First-principles data

When Ca-site Y in anhydrite (calcium sulfate) (doped with 25% yttrium) is calculated with HSE03, the calculated largest energy gap near the Fermi level is 6.982 eV, the calculated ε(lowest unoccupied) − ε(highest occupied) is 0.335 eV, the total spin magnetic moment of the cell is 0.988 Bohr magnetons and the highest spin moment of any atom is 0.698 Bohr magnetons.

When Ta2TiVB4 (P2/m) is calculated with PET-OMat-S (machine-learned potential), the cell volume per atom is 11.4 Å³/atom.

We ran PBE+D3(BJ) on B substituting for Ge (site 2 of 2) in GeSiO4 (Pmmm) (1 in 6) (remark: doubtful) and found that its total spin magnetic moment of the cell is 0.228 Bohr magnetons and its highest spin moment of any atom is 0.034 Bohr magnetons.

When a sheet of WMo3S8 (Cm) (1 layer) is calculated with LDA (remark: doubtful: it includes the strain energy of another functional's geometry), the E_form is -1.04 eV atom⁻¹.

When Hg substituting for In (site 3 of 4) in In4GaAs2Sb3 (Cm) (1 in 12) is calculated with PBE+D3, the calculated ε(lowest unoccupied) − ε(highest occupied) is 0.000 eV.

We ran PBE on a neutral vacant Rb site in RbO3Cl (R3m) (35-atom simulation cell, with respect to the elemental phases) and found that its formation enthalpy is 5.00 eV.

We ran LDA on the (100) surface of Sn2SSe (Pmn2_1) (d_slab = 8.2 Å) and found that its ionization potential is 5.25 eV.

We ran revPBE on Au2CdHfSn2 (R3m) (remark: doubtful: it includes the strain energy of another functional's geometry) and found that its E_form is -0.17 eV atom⁻¹.